crystal & system & theory & closest bonding distance of adsorbate V to surface Cu [Å] \\
\hline
VCl4 adsorbed on the clean Cu(111) surface & associative (non-dissociative) adsorption at 1.14 nm⁻² & vdW-DF2 & 2.51 \\